DFT results

We ran r2SCAN+rVV10 with HSE06 band edges on a Bi<sub>S</sub> center in La<sub>4</sub>Bi<sub>2</sub>S<sub>9</sub> (space group Pnma) (4c site (0.44, 0.25, 0.21)) (remark: further charges may be stable) and found that its E(3+/+) - E<sub>VBM</sub> is 0.62 eV, its E<sub>CBM</sub> - E(3+/+) is 1.09 eV, its E(+/−) - E<sub>VBM</sub> is 1.09 eV and its E<sub>CBM</sub> - E(+/−) is 0.62 eV.
When a Zr<sub>Y</sub> center in 4M-YSeF (2e site (0.54, 0.25, 0.37)) is calculated with HSE06, the E(+/0) - E<sub>VBM</sub> is 2.11 eV, the donor ionization energy (+/0) is 0.95 eV, the acceptor ionization energy (0/−) is 2.84 eV and the E<sub>CBM</sub> - E(0/−) is 0.21 eV.